Simulation summary

## amorphous Ti68Bi32 oxide
r2SCAN with HSE06's shift results
remark: a learned potential made the glass
calculated Tauc-plot optical bandgap: 3.75 eV
RI at 633 nm: 2.414

## amorphous HfLuON (31 at.% Hf, 5.9 at.% Lu, 47.3 at.% O and 15.8 at.% N)
r2SCAN with HSE06's shift results
remark: a learned potential made the glass
calculated Tauc-plot optical bandgap: 3.73 eV
RI at 633 nm: 2.284